Calculated properties

alpha-LiH2N (I-4)
functional: r2SCAN+D4
harmonic mean of the directional hole effective masses: 4.074 m_e

Ta3NbO10 (Pm)
functional: TPSS
remark: doubtful
harmonic mean of the directional hole effective masses: 2.202 m_e

Ba2SbI (P3m1)
functional: DFT-PBE
remark: doubtful
harmonic mean of the directional hole effective masses: 1.503 m_e

ZnHgS2 (P3m1)
functional: optB88-vdW
harmonic mean of the directional hole effective masses: 0.169 m_e
Hill-averaged shear modulus G_H: 20.00 GPa
polycrystalline Young's modulus (Hill): 54.07 GPa
single-crystal elastic constant C11: 83.03 GPa
single-crystal elastic constant C12: 47.46 GPa

copper scandium oxide (CuScO2) (P63/mmc), using the CuInO2 cell parameters
functional: DFT-PBE
remark: doubtful
harmonic mean of the directional hole effective masses: 7.321 m_e

ZnPb3O4 (P4mm)
functional: PBE+D3(BJ)
harmonic mean of the directional hole effective masses: 1.937 m_e

moschelite (mercurous iodide), at 1 gigapascals
functional: vdW-DF-cx
harmonic mean of the directional hole effective masses: 0.449 m_e

LAO (LaAlO3) (Imma), at 4.5 gigapascals
functional: DFT-PBE
remark: doubtful
harmonic mean of the directional hole effective masses: 1.562 m_e

CdInAlO4 (R3m), -0.8% equibiaxial strain in (11-20)
functional: DFT-PBEsol
remark: doubtful
harmonic mean of the directional hole effective masses: 2.562 m_e

HfTi3O8 (C2/m), -1.5% [001] uniaxial strain
functional: DFT-PBE
harmonic mean of the directional hole effective masses: 3.018 m_e
elastic strain energy: 1.167 meV atom⁻¹
uniaxial stress (+ tensile, − compressive): -2.155 GPa

cubic silver tantalate, -1% equibiaxial strain in (001)
functional: DFT-PBE
remark: doubtful
harmonic mean of the directional hole effective masses: 1.587 m_e

Pb2HfZrO6 (P4mm)
functional: DFT-PBEsol
harmonic mean of the directional hole effective masses: 0.575 m_e

cubic perovskite strontium stannate
functional: DFT-r2SCAN
remark: doubtful
harmonic mean of the directional hole effective masses: 1.067 m_e

K2SbNbO6 (Pmm2)
functional: DFT-PBEsol
remark: doubtful
harmonic mean of the directional hole effective masses: 1.184 m_e

RbZn2BO3H2 (R32)
functional: DFT-PBE
harmonic mean of the directional hole effective masses: 3.715 m_e

PbSO4 (Pmn21)
functional: PW91
remark: doubtful
harmonic mean of the directional hole effective masses: 0.733 m_e